DFT results

When the clean rutile SnO2(110) surface after O → 2 Br exchange at 2.3 O sites per nm² (1.29 nm^2 surface supercell) is calculated with r²SCAN+rVV10 (remark: from a provisional projection; sensitive to the slab's thickness), the bond-averaged Br-Sn ICOHP for added Br atoms with Sn coordination number 2 is -3.60 eV and the mean bromine–tin bond order (ICOBI) for added bromine bound to 2 Sn is 0.51.